Computed values

Within r²SCAN+rVV10, a free-standing (100) film of 8 cation layers cut from body-centred tetragonal (P42/mnm) AlN (5.3 x 5.3 x 3.1 Å reference cell for hkl, uncovered surfaces) (remark: not checked against measurements) is found to have a mean bond length in cation layer 1 (counted from the surface, mean of both faces) of 1.831 Å, a mean bond length in cation layer 2 (counted from the surface, mean of both faces) of 1.874 Å, a mean bond length in cation layer 3 (counted from the surface, mean of both faces) of 1.881 Å and a mean bond length in cation layer 4 (counted from the surface, mean of both faces) of 1.882 Å. The band of the rock of SiH2 bonded to two Si (one mode per cell) at the reacting site before the step Cl* + H* → HCl(g) (with both atoms from the first of two neighbouring top atoms that aren't dimerised (SiH-Cl and SiH-H); each site atom also has an outer H) on (001) face of silicon (2×1 structure, rest of the surface covered with H) (simulation cell of 2.4 nm²) was studied in r²SCAN+rVV10 (remark: less sure, as it couples to atoms that were held), where its harmonic wavenumber equals 383 cm-1 and its harmonic wavenumber with D in place of H equals 300 cm-1. Within ωB97M-V/C-PCM//B3LYP-D4, the aqueous cleavage of the In-P bond of In(OH)2(H2O)-PH2 (a cluster model of InP) by HF (no further explicit waters, etchant at 1 mol/L, a path on which the metal first binds the new group) (remark: this method missed its lab check; includes the metal's uptake of water; the metal may hold too few waters) is found to have a Gibbs energy of the reactant complex relative to the separated reactants (25 °C) of -24.8 kJ/mol, a Gibbs energy of the first transition state relative to the separated reactants (2 H transfers, 25 °C) of 65.8 kJ/mol, a Gibbs energy of the first intermediate relative to the separated reactants (with the bond whole and no new group other than water on the metal, 25 °C) of 23.2 kJ/mol, a Gibbs energy of the second transition state relative to the separated reactants (In-F forms and H transfer, 25 °C) of 45.2 kJ/mol, a Gibbs energy of the second intermediate relative to the separated reactants (with the bond whole and a new group other than water on the metal, 25 °C) of -12.3 kJ/mol and a Gibbs energy of the third transition state relative to the separated reactants (In-P breaks, 25 °C) of 10.2 kJ/mol. the homoepitaxial Al adatom on fcc Al(311) (unreconstructed surface) was studied in PBEsol + transition-state theory with r²SCAN vibrations (remark: the same calculation in r2SCAN missed its lab check; a lower path may exist; no saddle was resolved above the path's highest minimum; the saddle point is unconfirmed), where its log10 of the defect's own diffusion coefficient in cm²/s at 300 °C (across [0-11]) equals -7.9, its log10 of the surface mass-transport diffusivity δD in cm³/s at 100 °C (across [0-11]) equals -22.8, its log10 of the surface mass-transport diffusivity δD in cm³/s at 300 °C (across [0-11]) equals -18.2 and its log10 of the surface mass-transport diffusivity δD in cm³/s at 400 °C (across [0-11]) equals -16.9. thermal ALD of Mo on Mo(110) from Mo(C6H6)2, then chd (doses: 10 Pa for 2 s then 100 Pa for 10 s, with 5 s purges, chd: 1,3-cyclohexadiene) was studied in a mean-field microkinetic model on optB88-vdW//rev-vdW-DF2 (worse than guessing on published processes) (remark: this model missed its lab check; the model has no sink for the precursor's carbon, so any that stays limits growth; no growth of Mo, with solid C favoured; that may be false, as this functional puts deposition too far uphill), where its net Mo growth per cycle (200 °C) equals 0.00 atoms/nm² and its net Mo growth per cycle (300 °C) equals 0.00 atoms/nm². Within ωB97X-D3(BJ), gaseous RhCp(C2H4)(CO)⁻ (doublet, anion of: carbonyl(cyclopentadienyl)(ethylene)rhodium) is found to have a shortest Rh-C distance (center to ligand) of 1.869 Å, a longest Rh-C distance (center to ligand) of 2.545 Å, a C-Rh-C2H4 angle of 92 degrees, a C-Rh-Cp angle of 136 degrees and a C2H4-Rh-Cp angle of 132 degrees. gaseous CoI(CO)3⁻ (doublet, anion of: tricarbonyliodocobalt) was studied in ωB97X-D3(BJ), where its Co-I distance equals 2.577 Å, its shortest Co-C distance (center to ligand) equals 1.794 Å, its longest Co-C distance (center to ligand) equals 1.816 Å, its smallest C-Co-C angle equals 101 degrees, its largest C-Co-C angle equals 120 degrees and its smallest C-Co-I angle equals 110 degrees. An ordered monolayer of the alcohol C8H18O (R-OH → RO* + H*, R = octyl, H* on a surface anion) on clean (0001) facet of α-phase Al2O3 (molecular coverage 5.11 nm⁻², 1 per periodic cell) was studied in r²SCAN+rVV10 on rev-vdW-DF2 geometries (remark: not checked against measurements), where its reaction energy per molecule (from the uncoated surface and the gas, negative if favourable) equals -2.29 eV.